Computed values

D03 Fe3Ga (Fm-3m) | PBEsol | density 8.66 g/cm3 | decomposition energy (negative if stable) 18 meV/atom | electronic DOS g(EF) 0.64 per eV per atom
ZnNi2O4 (I4_1/a) | r2SCAN | compression modulus 199 GPa
Ca3Al2O6 (C2/m) | r2SCAN | computed VBM–CBM gap 4.19 eV
CdZn2O3 (Imm2), gap: own, wavelength: 1390, thickness: 500 | r²SCAN+rVV10 | computed optical absorption edge minus bandgap 0.05 eV | computed Kane energy EP of the lowest direct interband transition 4.20 eV | refractive index at 1390 nm 2.41 | refractive-index anisotropy at 1390 nm 0.018
Al2TeS2 (I41md) | AFQMC on the volume (with the RPA's size correction) | AFQMC bulk modulus 31.7 GPa | AFQMC equilibrium volume 25.19 Å³ per atom | volume correction ΔV/V from AFQMC -2.3 %
zinc-blende ZnS | r²SCANh | computed lowest direct bandgap 3.37 eV | density 4.13 g/cm3 | decomposition energy (negative if stable) -620 meV/atom [experiment: band gap 3.8 eV (cubic, single crystal), density 4.088 g/cm³ (sphalerite, at STP)]
Ti5NbC5 (C2/m), (101) surface | r2SCAN | surface energy σ 1.88 J m⁻²
LiTl2InF6 (Fm-3m) | HSE06 | computed VBM–CBM gap 5.14 eV
MoMnP (Pnma), (013) surface | r2SCAN | WF 4.08 eV
La3Ni2O7 (Cmcm) | r2SCAN | shear elastic modulus 68 GPa | elastic modulus (E) 178 GPa
Ag2MnSiSe4 (Pmn2_1) | HSE06 | computed VBM–CBM gap 1.98 eV
Hf3ZrN (Pm) | the RPA on formation and cohesion (on r²SCAN's orbitals) (remark: from hcp Zr) | formation energy E_f at the RPA level -0.764 eV/atom
orthorhombic perovskite CaRuO3 | r2SCAN | density 5.55 g/cm3 | decomposition energy (negative if stable) -30 meV/atom | cohesive energy of the solid 5.45 eV/atom | electronic DOS g(EF) 0.37 per eV per atom
SrMg2N2 (P-3m1) | r²SCAN+rVV10 | average volume per atom 14.2 Å³ per atom
In2SiTe (I-42d) | AFQMC on cohesion (with the RPA's size correction) | atomisation energy per atom calculated with AFQMC 3.21 eV/atom | correlation fraction of the cohesive energy (E_coh^corr/E_coh) 44.9 %
SrRuO4 (I4_1/a), bands: r2scan | r2SCAN | bandwidth W of the frontier d states 0.80 eV | dominant hopping parameter t for the frontier d bands 0.067 eV | variation in orbital energy among the frontier d orbitals 0.11 eV
Zr4Ir (I4/m) | r2SCAN | total magnetic moment per atom 0.00 μB/atom
RbBiO2 (C2/c), (110) surface | r2SCAN | surface energy σ 0.26 J m⁻²
Zr4Zn2O (C2/m), (20-3) surface | r2SCAN | WF 3.61 eV
AlSiCN (P3m1), compare: mixture | BEEF-vdW | BEEF-vdW formation energy -0.758 eV/atom | formation energy uncertainty from the BEEF-vdW ensemble 0.190 eV/atom | ensemble uncertainty of the reaction energy for formation from the competing phases 6 meV/atom | proportion of ensemble members predicting it to be more stable than the competing-phase mixture 0.00 %
Ru3Si (P4/mmm) | r2SCAN | compression modulus 304 GPa
Y4Ni3Zn (Pmm2) | r2SCAN | shear elastic modulus 22 GPa | elastic modulus (E) 60 GPa
Zr2CS MAX phase, compare: mixture | PBEsol against the same mixture relaxed again | ΔE vs. competing-phase mixture (PBEsol) -60 meV/atom
C18H10O3NSF5 (P2_1) | HSE06+D3 | ΔHf -0.35 eV/atom
AgBiBr4 (P2/m) | AFQMC on cohesion (against r²SCAN+rVV10) | AFQMC correction to the cohesive energy -0.06 eV/atom
CoH (Fm-3m) | OFR2 | density 8.14 g/cm3 | electronic DOS g(EF) 0.53 per eV per atom
ScSb3Te6 (P2_1/m) | r²SCAN+rVV10 | density 6.06 g/cm3 | decomposition energy (negative if stable) 71 meV/atom | cohesive energy of the solid 3.15 eV/atom
Hf5Te4 (I4/m) | vdW-DF-cx | average volume per atom 23.4 Å³ per atom
Ti6PtGa (Pm-3), (210) surface | r2SCAN | WF 3.89 eV
V5SiC2 (I4/mcm) | r2SCAN | total magnetic moment per atom 0.00 μB/atom
dolomite-type CaSn(BO3)2 | HSE06 | computed lowest direct bandgap 6.24 eV
SrTi2O5 (Cmcm) | r²SCAN+U | compression modulus 151 GPa